When Au2NiCo3Mn2N (space group No. 42) is calculated with optB88-vdW, the magnetic moment per atom is 1.08 Bohr magnetons per atom.
We ran HSE on the Cr2Sr3O8(100) surface (space group No. 5) (12.9 Å thick film) and found that its magnetic moment per atom is 0.15 Bohr magnetons per atom.
We ran r²SCAN on Al8Cu2PtNiEu4 (space group No. 8) and found that its magnetic moment per atom is 1.79 Bohr magnetons per atom.
When the (010) surface of TiTaO4 (space group P2/c) (5.6 Å film) is calculated with GGA-PBEsol, the magnetic moment per atom is 0.16 Bohr magnetons per atom.
We ran GGA-PBEsol on the CoCr5(100) surface (space group No. 65) (7.9 Å thick film) (remark: doubtful) and found that its magnetic moment per atom is 0.39 Bohr magnetons per atom.
When the HoH2O2Cl(010) surface (space group No. 11) (5.4 Å thick film) is calculated with GGA-PBEsol, the magnetic moment per atom is 0.67 Bohr magnetons per atom.
When BiFeBa2O6 (space group No. 225) is calculated with GGA-PBEsol (remark: not the ground state), the magnetic moment per atom is 0.30 Bohr magnetons per atom.
We ran TM on TiAu2Ga (space group P4/mmm) and found that its magnetic moment per atom is 0.22 Bohr magnetons per atom.